With PBEsol, we obtain for YAu2Tl (No. 225) (P = 0.5 GPa) a lowest zone-centre optic mode frequency (negative when imaginary) of 71.03 1/cm. Calculations on NbTaSi4 (Pmma) with SevenNet-0 (machine-learned potential) yield a lowest zone-centre optic mode frequency (negative when imaginary) of 50.49 1/cm.